Conduction electrons in NiPd3S4 (#84) was studied in HSE06 + spin-orbit coupling, where its maximum power factor per unit relaxation time (PF/τ) for Seebeck magnitudes ≥ 100 μV/K at 600 K equals 12 ×10¹⁰ W/(m K² s) and its maximum power factor per unit relaxation time (PF/τ) for Seebeck magnitudes ≥ 100 μV/K at 900 K equals 23 ×10¹⁰ W/(m K² s).